compound; case; functional; remark; z(Sn) − z(top atoms of clean surface) [angstrom]; Δr(Sn) relative to the lattice site [angstrom]; minimum Sn–Si interatomic distance [angstrom]; minimum Sn–Ti interatomic distance [angstrom]; AIM atomic charge q_Sn [e]; largest host-lattice atomic displacement u_max [angstrom]
Si-terminated C49-TiSi2(021) surface with one Si atom 5.4 Å below it replaced by Sn; setting with a < c < b; rev-vdW-DF2; the real surface would probably be partly covered by its own adatoms; -5.41; 0.12; 2.58; 2.65; -0.48; 0.26